Simulation summary

1. Al3Ni5 (Cmmm): HSE06 electronic DOS in a window of about ±0.4 eV centered on the Fermi energy 0.320 states/eV per atom
2. kagome FeGe, Ta_Ge (site 2 of 2), 1 in 18: HISS electronic DOS in a window of about ±0.4 eV centered on the Fermi energy 0.274 states/eV per atom, spin polarization near the Fermi level -0.75 %, total spin moment per cell 45.17 Bohr magnetons, maximum local spin moment 2.768 Bohr magnetons
3. Ga2Ca3Ge4 (C2/m): optPBE-vdW electronic DOS in a window of about ±0.4 eV centered on the Fermi energy 0.207 states/eV per atom
4. Ag2CuAl2 (Imm2), neutral Al-on-Cu antisite, 35-atom cell: HSE06 electronic DOS in a window of about ±0.4 eV centered on the Fermi energy 0.259 states/eV per atom
5. Fe3Mo4 (Cmmm): HSE06 electronic DOS in a window of about ±0.4 eV centered on the Fermi energy 0.621 states/eV per atom, maximum local spin moment 2.922 Bohr magnetons
6. Cu2SiTe4 (P-42m): HSE06 electronic DOS in a window of about ±0.4 eV centered on the Fermi energy 0.559 states/eV per atom
7. Zr2Y3N4 (P-3m1), neutral V_N (site 2 of 2), 36-atom cell: PBEsol electronic DOS in a window of about ±0.4 eV centered on the Fermi energy 0.409 states/eV per atom
8. La10Ge3As3 (P-62m): r2SCAN electronic DOS in a window of about ±0.4 eV centered on the Fermi energy 0.922 states/eV per atom
9. AlCo2Si2 (P-3m1), Mn_Co, 1 in 12: r2SCAN electronic DOS in a window of about ±0.4 eV centered on the Fermi energy 0.429 states/eV per atom
10. Sn2Mg (R32), neutral V_Sn (next to 4 Mg and 8 Sn), 24-atom cell: PBEsol electronic DOS in a window of about ±0.4 eV centered on the Fermi energy 0.499 states/eV per atom
11. MoW7Nb2Ta2 (P3m1), Hf_Nb (14-fold site), 1 in 6: HSE06 electronic DOS in a window of about ±0.4 eV centered on the Fermi energy 0.418 states/eV per atom
12. MnYb2Se4 (I41/amd), Bi_Mn, 1 in 4: PBEsol+SOC (remark: doubtful; 4f moments left out) electronic DOS in a window of about ±0.4 eV centered on the Fermi energy 0.232 states/eV per atom, total spin moment per cell 14.49 Bohr magnetons, maximum local spin moment 4.148 Bohr magnetons, largest magnitude of the atomic orbital moment μL 0.036 Bohr magnetons
13. Bi3Cu4In4Sb (P-43m): PBEsol (remark: doubtful) electronic DOS in a window of about ±0.4 eV centered on the Fermi energy 0.508 states/eV per atom
14. GaFeMo (P-62m), Ti_Mo, 1 in 9: rev-vdW-DF2 (remark: doubtful: the average over energy may be far from the value at the Fermi level itself, and can even change the other way) electronic DOS in a window of about ±0.4 eV centered on the Fermi energy 0.547 states/eV per atom
15. Pt2TiS2Se4 (P-3m1): BEEF-vdW (remark: doubtful: it relaxed to a cell whose proportions differ from the given one's by over 8%) electronic DOS in a window of about ±0.4 eV centered on the Fermi energy 0.412 states/eV per atom
16. Ni7Ti (Fm-3m), neutral V_Ni (next to 10 Ni and 2 Ti), 32-atom cell: r²SCAN+rVV10 electronic DOS in a window of about ±0.4 eV centered on the Fermi energy 0.954 states/eV per atom, spin polarization near the Fermi level -60.76 %, total spin moment per cell 11.92 Bohr magnetons, maximum local spin moment 0.981 Bohr magnetons
17. Sc3GaO (P63/mmc): r²SCAN+rVV10 electronic DOS in a window of about ±0.4 eV centered on the Fermi energy 0.765 states/eV per atom
18. Al2Co (P4/mmm), Zn_Al, 1 in 16: PBEsol electronic DOS in a window of about ±0.4 eV centered on the Fermi energy 0.441 states/eV per atom
19. Pd3MgSr2Ge4 (P-4m2), neutral Mg_Pd (5-fold site), 30-atom cell: r2SCAN electronic DOS in a window of about ±0.4 eV centered on the Fermi energy 0.441 states/eV per atom
20. Sc6MoAs2 (P-62m): PBEsol electronic DOS in a window of about ±0.4 eV centered on the Fermi energy 0.796 states/eV per atom
21. Ga4Fe6Si5Ge3 (Amm2): PBEsol electronic DOS in a window of about ±0.4 eV centered on the Fermi energy 0.390 states/eV per atom, enthalpy of mixing ΔH_mix from the Cmcm end members Fe3Ga2Si4 and Fe3Ga2Ge4 10.09 meV atom⁻¹
22. Ru4YP2 (P42/mnm), Os_Ru, 1 in 16: r2SCAN electronic DOS in a window of about ±0.4 eV centered on the Fermi energy 0.711 states/eV per atom
23. ZrPS (C2/m), neutral Zr_i, 30-atom cell: r2SCAN electronic DOS in a window of about ±0.4 eV centered on the Fermi energy 0.201 states/eV per atom
24. SnSc2Mg (P4/mmm), neutral Sc_Sn, 32-atom cell: HSE06 electronic DOS in a window of about ±0.4 eV centered on the Fermi energy 0.757 states/eV per atom